DFT results

* Ni4In3Ga2 (C2/m): DFT (r2SCAN) electrons per atom (filled shells, Ni 3d) 8.9, band centre from the Fermi level (filled shells, Ni 3d) -1.87 eV, electrons per atom (filled shells, In 5s) 1.1, band centre from the Fermi level (filled shells, In 5s) -5.64 eV, electrons per atom (filled shells, In 5p) 2.1, band centre from the Fermi level (filled shells, In 5p) -3.62 eV
* Ca3La2YTe6 (C2/m): r2SCAN+rVV10 electrons per atom (filled shells, La 5d) 2.3, electrons per atom (filled shells, La 4f) 0.2, band centre from the Fermi level (filled shells, La 4f) -2.51 eV, electrons per atom (filled shells, Y 4d) 2.0, electrons per atom (filled shells, Te 5s) 1.7, band centre from the Fermi level (filled shells, Te 5s) -12.34 eV
* ScGaAl (P63/mmc): DFT (r2SCAN) electrons per atom (filled shells, Sc 3d) 2.0, band centre from the Fermi level (filled shells, Sc 3d) -1.87 eV, electrons per atom (filled shells, Ga 4s) 1.0, band centre from the Fermi level (filled shells, Ga 4s) -7.43 eV, electrons per atom (filled shells, Ga 4p) 2.5, band centre from the Fermi level (filled shells, Ga 4p) -3.35 eV
* Rb3HCl2 (P-3m1): r2SCAN+rVV10 electrons per atom (filled shells, Rb 4p) 6.0, band centre from the valence band top (filled shells, Rb 4p) -10.19 eV, electrons per atom (filled shells, H 1s) 1.6, band centre from the valence band top (filled shells, H 1s) -0.14 eV, electrons per atom (filled shells, Cl 3p) 5.8, band centre from the valence band top (filled shells, Cl 3p) -2.36 eV
* RbHg2TcBr8 (P-1): r2SCAN+rVV10 electrons per atom (filled shells, Br 4p) 5.4, band centre from the valence band top (filled shells, Br 4p) -3.07 eV
* C17H16O4S2 (C2/c): r2SCAN+rVV10 electrons per atom (filled shells, C 2p) 2.9, band centre from the valence band top (filled shells, C 2p) -4.45 eV, electrons per atom (filled shells, H 1s) 0.7, band centre from the valence band top (filled shells, H 1s) -5.65 eV, electrons per atom (filled shells, O 2p) 4.8, band centre from the valence band top (filled shells, O 2p) -3.47 eV
* TmAuIn (P-62m): DFT (r2SCAN) electrons per atom (filled shells, Tm 5d) 2.1, band centre from the Fermi level (filled shells, Tm 5d) -2.71 eV, electrons per atom (filled shells, Au 5d) 9.5, band centre from the Fermi level (filled shells, Au 5d) -5.39 eV, electrons per atom (filled shells, In 5s) 1.2, band centre from the Fermi level (filled shells, In 5s) -6.20 eV
* La5AuAl19 (I4mm): DFT (r2SCAN) electrons per atom (filled shells, La 5d) 2.3, band centre from the Fermi level (filled shells, La 5d) -2.47 eV, electrons per atom (filled shells, La 4f) 0.2, band centre from the Fermi level (filled shells, La 4f) -1.43 eV, electrons per atom (filled shells, Au 5d) 9.5, band centre from the Fermi level (filled shells, Au 5d) -5.94 eV
* Cu2AlGeTe4 (I-42m): r2SCAN+rVV10 electrons per atom (filled shells, Cu 3d) 9.8, band centre from the Fermi level (filled shells, Cu 3d) -2.66 eV, electrons per atom (filled shells, Al 3p) 1.8, electrons per atom (filled shells, Ge 4s) 1.8, band centre from the Fermi level (filled shells, Ge 4s) -8.38 eV, electrons per atom (filled shells, Ge 4p) 2.2
* Ti4PN2S (P-6m2): DFT (r2SCAN) electrons per atom (filled shells, Ti 3d) 2.7, band centre from the Fermi level (filled shells, Ti 3d) -3.19 eV, electrons per atom (filled shells, P 3p) 3.8, band centre from the Fermi level (filled shells, P 3p) -3.80 eV, electrons per atom (filled shells, N 2p) 4.2, band centre from the Fermi level (filled shells, N 2p) -5.62 eV
* C10H14Cd2Cl4CuN4O8 (P-1): r2SCAN+rVV10 electrons per atom (filled shells, Cu 3d) 9.2, band centre from the valence band top (filled shells, Cu 3d) -2.19 eV, electrons per atom (filled shells, Cd 4d) 10, band centre from the valence band top (filled shells, Cd 4d) -7.13 eV, electrons per atom (filled shells, C 2p) 2.2, band centre from the valence band top (filled shells, C 2p) -5.89 eV
* CsSn2VF8 (P-1): r2SCAN+U electrons per atom (filled shells, Cs 5p) 6.0, band centre from the valence band top (filled shells, Cs 5p) -7.31 eV, electrons per atom (filled shells, Sn 5s) 1.7, band centre from the valence band top (filled shells, Sn 5s) -3.64 eV, electrons per atom (filled shells, Sn 5p) 0.9, band centre from the valence band top (filled shells, Sn 5p) -4.01 eV